Computed values

Calculations on the (31-2) surface of Sc4ZrN5 (space group C2/m) with r2SCAN meta-GGA yield a work function of 2.36 eV.

With r2SCAN meta-GGA, we obtain for RbCu₄S₃(1 0 1) (space group P4/mmm, #123) a work function of 3.79 eV.

Calculations on eta-Hf₃N₂(011̄5) with r2SCAN meta-GGA yield a work function of 3.26 eV.

Calculations on BaSc₂O₂(0 0 1) (space group I4/mmm, #139) with r²SCAN+rVV10 yield a work function of 2.23 eV.

With r²SCAN+rVV10, we obtain for Nb₂S(0 0 1) (space group C2/m, #12) a work function of 3.67 eV.

With r2SCAN meta-GGA, we obtain for the (211) surface of Ni8Zn (space group I4/mmm) a work function of 4.41 eV.

With r2SCAN meta-GGA, we obtain for the (010) surface of ZrRh (space group Cmcm) a work function of 3.90 eV.

Calculations on Ir₃Ge₄(1 1 1̄) (space group C2/m, #12) with r2SCAN meta-GGA yield a work function of 4.72 eV.

With r²SCAN+rVV10, we obtain for La₃Pt₄In₇(2 0 1̄) (space group C2/m, #12) a work function of 3.97 eV.

Calculations on Ag₂BiCuSe₄(0 0 1) (space group I4̄2m, #121) with r²SCAN+rVV10 yield a work function of 5.58 eV.

Calculations on the (100) surface of Ba5O4 (space group I4/m) with r2SCAN meta-GGA yield a work function of 2.28 eV.

With r²SCAN+rVV10, we obtain for Sc₅Te₄(1 2 0) (space group I4/m, #87) a work function of 3.28 eV.

Calculations on TiReB(101̄0) (space group P6̄2m, #189) with r2SCAN meta-GGA yield a work function of 4.06 eV.

Calculations on the (101) surface of Ta5Ge3 (space group I4/mcm) with r2SCAN meta-GGA yield a work function of 3.81 eV.

With r2SCAN meta-GGA, we obtain for TiV₂C₃(0 1 0) (space group Immm, #71) a work function of 4.05 eV.

With r2SCAN meta-GGA, we obtain for the (111) surface of Ti4ZnGa3 (space group Fmmm) a work function of 3.96 eV.

With r2SCAN meta-GGA, we obtain for SrCu₂As₂(1 0 5) (space group I4/mmm, #139) a work function of 3.50 eV.

Calculations on Sc₂PdAl₈(1 1 2) (space group P4/mmm, #123) with r2SCAN meta-GGA yield a work function of 4.30 eV.

Calculations on Ta₈Ru(3 0 1) (space group I4/mmm, #139) with r²SCAN+rVV10 yield a work function of 4.81 eV.

Calculations on L21 Ni₂NbGa(3 1 1) (ISPIN = 1) with r2SCAN meta-GGA yield a work function of 4.46 eV.

Calculations on TiNb₂B₄(0 0 1) (space group Immm, #71) with r2SCAN meta-GGA yield a work function of 4.04 eV.

Calculations on the (0001) surface of Ti3C2Se2 (space group R-3m) with r2SCAN meta-GGA yield a work function of 5.55 eV.

Calculations on Sr₃Rh₂Sn₇(1 1 1) (space group Cmmm, #65) with r2SCAN meta-GGA yield a work function of 3.82 eV.

With r²SCAN+rVV10, we obtain for the (112) surface of ZrFeSi (space group Pnma) a work function of 4.28 eV.